Ti$_3$Al (0001) (P6$_3$/mmc) on top of Pd$_4$S (100) (P$\bar{4}$2$_1$c)
functional: r²SCAN+rVV10
work of separation: 5.09 J/m²
shortest distance across: 2.51 Å
contact potential: -0.54 eV

ZrC on top of BeTe (001)
functional: DFT (r2SCAN)
interface energy: 0.30 J/m²

PtCoO$_2$ (0001) (R$\bar{3}$m) on top of SrNb$_2$O$_6$ (011) (P2$_1$/c)
functional: r²SCAN+rVV10
shortest distance across: 1.97 Å
interface dipole: 2.41 eV

Cl on an interstitial site at the C54-TiSi$_2$(311)/Si(111) interface, 1.3 x 10^14 cm^-2
functional: DFT (r2SCAN)
remark: another sort of site lies lower; the contact is strongly strained; an idealized interface; this method failed its lab check
energy relative to the main interface site (as an interstitial, in the interior of Si): 1.76 eV
energy relative to the main interface site (in place of Si, in the second atomic layer of Si): -1.10 eV
energy relative to the main interface site (as an interstitial, in the interface): 0.00 eV
energy relative to the main interface site (as an interstitial, in the interior of C54-TiSi2): 3.16 eV
energy relative to the main interface site (in place of Si, in the interior of C54-TiSi2): 0.36 eV

LiZn (111) (Fd$\bar{3}$m) on top of Bi$_2$Te$_3$ (0001) (R$\bar{3}$m)
functional: r²SCAN+rVV10
remark: this method failed a lab check: work of separation
work of separation: 0.91 J/m²

interstitial oxygen at the interface between C49-TiSi$_2$(021) and Si(110), 1.19 x 10^14 cm^-2
functional: hybrid DFT (HSE06)
remark: another sort of site lies lower; the contact is strongly strained; an idealized interface; the same calculation in r2SCAN failed its lab check
energy relative to the main interface site (as an interstitial, in the interior of Si): 1.53 eV
energy relative to the main interface site (as an interstitial, in the interface): 0.00 eV
energy relative to the main interface site (as an interstitial, in the interior of C49-TiSi2): 3.41 eV

Al0.625Ga0.375As/In0.0625Ga0.9375As on GaAs(001)
functional: HSE06+SOC
electron barrier from the first layer into the second: -0.380 eV
hole barrier from the first layer into the second: -0.383 eV
calculated first layer's gap: 1.955 eV
calculated second layer's gap: 1.191 eV

Ni$_3$Sn$_4$ on top of CdS (0001)
functional: r²SCAN with HSE06 band edges
remark: this method failed its lab check
electron barrier: 0.48 eV
hole barrier: 1.68 eV

rutile-type TiO$_2$ (101) covered by Mg (0001)
functional: r²SCAN+rVV10 with HSE06 band edges
electron barrier: 0.30 eV

crystalline Mo$_3$ZrN$_4$ in contact with a-HfO$_2$
functional: r²SCAN with HSE06 band edges
remark: a learned potential made the glass; doubtful
hole barrier: 4.216 eV

ScCo on 3C-SiC(001)
functional: r²SCAN with HSE06 band edges
remark: this method failed its lab check
electron barrier: 0.19 eV
hole barrier: 2.04 eV

YB$_2$ (10$\bar{1}$1) covered by Ce (111)
functional: r²SCAN+rVV10
work of separation: 2.63 J/m²
work of adhesion (at most twice the metal's surface energy): 2.63 J/m²
contact angle: 34 degrees
spacing: 2.50 Å

crystalline Ir$_3$Al in contact with a-HfSiO$_4$, with 4.5 interfacial O atoms per nm²
functional: r²SCAN with HSE06 band edges
remark: a learned potential made the glass; doubtful
hole barrier: 3.576 eV

Fm-3m Ni(111) on Pmc21 AlInN2(010) [wurtzite (10-10)]
functional: r²SCAN+rVV10
remark: this method failed a lab check: work of separation
work of separation: 2.61 J/m²

R-3c AlF3(01-12) on P3121 BeF2(10-10)
functional: r²SCAN+rVV10 with HSE06 band edges
valence offset (film less substrate): 0.16 eV
conduction offset (film less substrate): -0.16 eV

Ta$_2$Si on top of Si (100), with interfacial Mg
functional: r²SCAN with HSE06 band edges
remark: this method failed its lab check
electron barrier: 0.34 eV
hole barrier: 0.78 eV

Co on top of β-Ga$_2$O$_3$ (010)
functional: DFT (r2SCAN)
interface energy: 2.22 J/m²

PbBr$_2$ (001) (Pnma) with a Si (100) (Fd$\bar{3}$m) overlayer
functional: r²SCAN+rVV10 with HSE06 band edges
valence offset (film less substrate): 2.29 eV

TiSb$_2$ (101) (I4/mcm) on top of CaMg$_2$As$_2$ (10$\bar{1}$1) (P$\bar{3}$m1)
functional: r²SCAN+rVV10
shortest distance across: 2.67 Å
interface dipole: 1.11 eV

Al$_{0.375}$Ga$_{0.625}$N/In$_{0.125}$Al$_{0.875}$N heterojunction, coherently strained to (10$\bar{1}$0)-oriented GaN
functional: HSE06+SOC
electron barrier from the first layer into the second: 0.152 eV
calculated first layer's gap: 3.818 eV
calculated second layer's gap: 4.139 eV

SnSe$_2$ (0001) (P$\bar{3}$m1) on top of CoF$_2$ (100) (P4$_2$/mnm)
functional: r²SCAN+rVV10
work of separation: 0.25 J/m²
shortest distance across: 3.06 Å
interface dipole: -0.20 eV

V$_2$AlC on top of GaN (000$\bar{1}$)
functional: DFT (r2SCAN)
interface energy: 0.98 J/m²

P-3m1 ZrS2(0001) on P-3m1 SnSe2(0001)
functional: r²SCAN+rVV10 with HSE06 band edges
valence offset (film less substrate): -0.57 eV
conduction offset (film less substrate): -0.17 eV

LuB$_2$ on top of β-Ga$_2$O$_3$ (100)
functional: r²SCAN with HSE06 band edges
remark: this method failed its lab check
electron barrier: -0.05 eV
hole barrier: 4.23 eV